Calculated properties

Within SevenNet-0 (machine-learned potential), intermetallic Ta3Nb3Ir2 [Pmm2] is found to have a frequency of the lowest Γ-point optical mode (negative values denote imaginary frequencies) of 77.13 cm⁻¹.
m-GaTe was studied in r²SCAN+D3(BJ), where its frequency of the lowest Γ-point optical mode (negative values denote imaginary frequencies) equals 41.08 cm⁻¹.
Within r²SCAN, InY2SbO7 [Ama2] is found to have a frequency of the lowest Γ-point optical mode (negative values denote imaginary frequencies) of 92.61 cm⁻¹, an average high-frequency dielectric constant of 4.026 and a long-wavelength index of refraction (isotropic average) of 2.006.
rubidium lithium silver telluride (RbLiAg2Te2) [P-3m1] was studied in MACE-MPA-0 (machine-learned potential), where its frequency of the lowest Γ-point optical mode (negative values denote imaginary frequencies) equals 21.86 cm⁻¹.
BaSe2S [P-421m] (-3% uniaxial strain along [100], other dimensions held) was studied in r²SCAN, where its frequency of the lowest Γ-point optical mode (negative values denote imaginary frequencies) equals 67.62 cm⁻¹.
Within LDA, calcium tungsten fluoride (CaWF6) [Fm-3m] is found to have a frequency of the lowest Γ-point optical mode (negative values denote imaginary frequencies) of -38.54 cm⁻¹.
K2TeO3 [P321] was studied in MACE-MPA-0 (machine-learned potential), where its frequency of the lowest Γ-point optical mode (negative values denote imaginary frequencies) equals 56.64 cm⁻¹.
NaGaTe2 [I4/mcm] was studied in HSE, where its frequency of the lowest Γ-point optical mode (negative values denote imaginary frequencies) equals 52.78 cm⁻¹.
sodium thorium phosphide (Na2ThP2) [P-3m1] (+4.5% uniaxial strain along [0001], other dimensions held) was studied in r²SCAN, where its frequency of the lowest Γ-point optical mode (negative values denote imaginary frequencies) equals 113.0 cm⁻¹, its average high-frequency dielectric constant equals 8.024 and its long-wavelength index of refraction (isotropic average) equals 2.833.
CaLaN4 [C2] was studied in PET-OMAD-S (machine-learned potential), where its frequency of the lowest Γ-point optical mode (negative values denote imaginary frequencies) equals 116.7 cm⁻¹.
V2Ti2CN [Imm2] was studied in MACE-MPA-0 (machine-learned potential), where its frequency of the lowest Γ-point optical mode (negative values denote imaginary frequencies) equals 131.3 cm⁻¹.
Within GGA-PBEsol, intermetallic Zr2VFe3 [R-3m] is found to have a frequency of the lowest Γ-point optical mode (negative values denote imaginary frequencies) of 139.2 cm⁻¹.
Within PET-OMat-S (machine-learned potential), intermetallic Rh3Al5 [P-6m2] is found to have a frequency of the lowest Γ-point optical mode (negative values denote imaginary frequencies) of 48.44 cm⁻¹.
Within r²SCAN, manganese iron boride (Mn2FeB2) [Cmmm] is found to have a frequency of the lowest Γ-point optical mode (negative values denote imaginary frequencies) of 200.6 cm⁻¹.
CsRbTe [P4/nmm] (+3% biaxial strain in the (001) plane) was studied in PBEsol+D3(BJ)-ATM, where its frequency of the lowest Γ-point optical mode (negative values denote imaginary frequencies) equals 41.25 cm⁻¹, its average high-frequency dielectric constant equals 3.643, its long-wavelength index of refraction (isotropic average) equals 1.909 and its n_e − n_o equals -0.011.
Within PET-MAD-S 1.6 (machine-learned potential), intermetallic BaZnGa3 [I-4m2] is found to have a frequency of the lowest Γ-point optical mode (negative values denote imaginary frequencies) of 48.14 cm⁻¹.